| Crystal | Space group | Method | Compression modulus [GPa] |
|---|---|---|---|
| SrTcO$_{3}$ | P6$_{3}$/mmc | r2SCAN | 132 |